Computed values

formula; system; method; remark; stable defect charge at EF − EV = 0, with EV that of a-Y2O3 [e]; most stable charge state when EF lies at the CBM of a-Y2O3 [e]
oxygen vacancy near the a-Y2O3/a-SiO2 interface; site in the amorphous SiO2 film, 3.0 Å off interface 1, CN = 2 (Si); DFT-r2SCAN; "one site in one model; shallow levels aren't counted; a nearby site is lower; a lower state of another sort isn't counted; includes a wider rearrangement of the stack"; 2; 0.00